Computed values

## MoTe4Br (P-1, no. 2), at 1 GPa
DFT-LDA results
remark: doubtful
directionally averaged hole effective mass (harmonic mean): 0.750 mₑ